DFT results

We ran SOGGA on Hf3AlN2 (space group #71) and found that its V/N is 14.4 Å3/atom. We ran PBEsol on Ba2MgSeO6 (space group Fm-3m) (remark: doubtful) and found that its ε_s is 16.3. When fcc Rn is calculated with r2SCAN+D3(BJ), the V/N is 66.2 Å3/atom. We ran PBEsol on KHS (space group #26) and found that its CBM effective mass is 0.50 m0. We ran LDA on WSe2 (space group #187) (at 4 gigapascals) and found that its CBM effective mass is 0.45 m0. When Al2ZrO5 (space group #63) is calculated with HSE06, the lowest optical phonon frequency at Γ (imaginary shown as negative) is -65.04 cm^-1. When KNbO3 (space group Pm-3m) (+3% uniaxial strain along [001], other dimensions held) is calculated with HSE06, the calculated energy band gap is 2.73 eV. When ordered Zr0.5Ti1.5B (space group #2) is calculated with PBEsol, the electronic density of states near the Fermi level (within about 0.4 eV) is 0.770 states/eV per atom, the maximum zone-centre phonon frequency ω_max of the modelled cell is 761.7 cm^-1 and the energy per atom referenced to the Cm atomic arrangement is -29.80 meV/atom.